{"formula": "NbW2", "sg": "I4/mmm", "xc": "DFT (PBEsol)", "phonon contribution to the basal-plane electrical resistivity at room temperature [micro-ohm cm]": 3.211, "ρc (phonon-limited, 300 K) [micro-ohm cm]": 3.850, "λ": 0.164, "electron MFP at room temperature [nm]": 28.65}